Calculated properties

a Si dangling bond (backed by two Ge and one O) with Sb in place of the Si near the interface of HfO2/SiO2 on Si0.75Ge0.25(001) strained to Si, 0.4 Å into the Si0.75Ge0.25 from interface 4, the lower (001) face of Si0.75Ge0.25 against SiO2 by r2SCAN meta-GGA (remark: one site in one model; shallow levels aren't counted) => defect charge q stable over the whole Si₀.₇₅Ge₀.₂₅ bandgap 0.00 e
O dangling bond (backed by one Si) with F in place of the O near the interface of SiO2 on Si0.75Ge0.25(110) strained to Si, at a depth of 5.8 Å in amorphous SiO₂ from interface 1 by HSE06 hybrid DFT (remark: one site in one model; shallow levels aren't counted) => defect charge q stable over the whole Si₀.₇₅Ge₀.₂₅ bandgap 0.00 e